Calculated properties

H6 Si1 Zn1 (Imma), lattice parameters set to ZnGeH6 values by PBE -> mean distance to the nearest neighbour 1.635 Å, mean distance from the Si site to its 6 nearest neighbours 1.638 Å
ordered Ta0.5Nb0.5C (P-6m2), sheared by +3% between the [11-20] and [1-100] axes by PBEsol -> mean distance to the nearest neighbour 2.246 Å, shortest distance from C to its first shell of neighbours 2.244 Å, longest distance from C to its first shell of neighbours 2.269 Å
calcite-type GaBO3 (R-3c), +3% biaxial strain in (0001), no Poisson relaxation by PBEsol -> mean distance to the nearest neighbour 1.528 Å, shortest distance from O to its first shell of neighbours 1.398 Å, longest distance from O to its first shell of neighbours 1.398 Å
Ga1 S2 Se2 V1 (Pm), sheared by +2.4% between the [001] and [010] axes by PBE+D3(BJ) -> mean distance to the nearest neighbour 2.377 Å, shortest distance from Ga to its first shell of neighbours 2.386 Å, longest distance from Ga to its first shell of neighbours 2.590 Å
L12 Ni3Fe (Pm-3m), +1% uniaxial strain along [001], other dimensions held by LDA -> mean distance to the nearest neighbour 2.439 Å, shortest distance from Ni to its first shell of neighbours 2.439 Å, longest distance from Ni to its first shell of neighbours 2.451 Å
Mg1 O3 Sn1 (I4/mcm), lattice parameters set to MgTiO3 values by PBE -> mean distance to the nearest neighbour 2.000 Å, mean distance from the Sn site to its 6 nearest neighbours 1.966 Å
Hf1 N2 Nb1 (P4/mmm), lattice parameters set to HfZrN2 values by PBEsol -> mean distance to the nearest neighbour 2.260 Å, mean distance from the Nb site to its 6 nearest neighbours 2.261 Å
Al1 Ga2 O6 Sc1 (R3), uniaxial [0001] strain of +2.4%, laterally clamped by PBEsol -> mean distance to the nearest neighbour 1.935 Å, shortest distance from Sc to its first shell of neighbours 2.038 Å, longest distance from Sc to its first shell of neighbours 2.190 Å